Formula & Space group & Functional & Remark & Calculated onset–gap separation (E$_{onset}$ − E$_{gap}$) [eV] & Direct absorption onset at α = 10 μm⁻¹ [eV] & Direct optical absorption coefficient α at λ = 589 nm [per μm] & Ideal solar cell efficiency for a 0.5 μm thick absorber with direct absorption only [%] \\
\hline
AgCuHfSe3 & Cmcm & r²SCAN shifted to the HSE06 gap & - & 0.08 & 2.21 & 7.4 & 29.4 \\
BiCrGeO6 & P42nm & r²SCAN+U shifted to the HSE06 gap & - & 0.90 & 3.40 & 0.14 & 8.9 \\
CsPaV$_2$O$_7$ & P4/mmm & r²SCAN shifted to the HSE06 gap & - & 0.28 & 2.65 & 0.00 & 11.6 \\
PbAc$_2$CoO$_6$ & P2$_1$/c & r²SCAN+U shifted to the HSE06 gap & - & 0.72 & 3.50 & 0.00 & 6.8 \\
Ac$_2$ZnCoO$_6$ & R-3 & r²SCAN+U shifted to the HSE06 gap & - & 0.76 & 2.94 & 0.00 & 6.0 \\
HoMnO$_3$ & P6$_3$cm & r²SCAN+U shifted to the HSE06 gap & 4f levels left out & 0.01 & 4.00 & 0.00 & 10.0 \\
4H-ZnSe & P63mc & r²SCAN shifted to the HSE06 gap & - & 0.04 & 3.84 & 0.00 & 12.6 \\
HgFe$_2$Br$_8$ & C2/m & r²SCAN+U+rVV10 shifted to the HSE06 gap & - & 0.20 & 2.82 & 0.00 & 10.3 \\
CsCuCdCl$_6$ & P312 & r²SCAN+rVV10 shifted to the HSE06 gap & - & 0.07 & 1.97 & 3.4 & 24.3 \\
Fe$_3$O$_4$ & P2/m & r²SCAN+U shifted to the HSE06 gap & - & 0.32 & 3.12 & 3.4 & 20.8 \\
NaLiCdTe$_2$ & P3m1 & r²SCAN+rVV10 shifted to the HSE06 gap & - & 0.09 & 3.15 & 2.1 & 22.4 \\
CoInZrS$_3$ & Cmcm & r²SCAN shifted to the HSE06 gap & - & 0.17 & 1.75 & 23 & 26.9 \\